DFT (PBE) run on Li5Mg (P-62m), (10-10) slab, 4.6 Å slab finished: vacuum work function = 2.95 eV
DFT (PBEsol) run on TiReSi (P-62m), (10-10) slab, 13.7 Å slab finished: vacuum work function = 4.58 eV
DFT (PBEsol) run on TiTaO4 (Cmmm), (010) slab, 10.1 Å slab finished: vacuum work function = 4.20 eV
optB88-vdW run on BiNbC2 (R3m), two-dimensional crystal, 3 layers thick (remark: doubtful) finished: vacuum work function = 5.94 eV